TiNb8C8 (P-31m), wavelength: 633, thickness: 10; GGA-PBEsol; average 400–700 nm optical absorption per particle volume for a small spherical nanoparticle in water: 15.4 μm² per μm³; average 700–1350 nm optical absorption per particle volume for a small spherical nanoparticle in water: 3.9 μm² per μm³; mean interband contribution to Im ε between 800 and 2500 nm: 60.2
Zr3Hg (Pm-3n), wavelength: 633, thickness: 10; GGA-PBEsol; average 400–700 nm optical absorption per particle volume for a small spherical nanoparticle in water: 15.5 μm² per μm³; average 700–1350 nm optical absorption per particle volume for a small spherical nanoparticle in water: 2.9 μm² per μm³; mean interband contribution to Im ε between 800 and 2500 nm: 65.7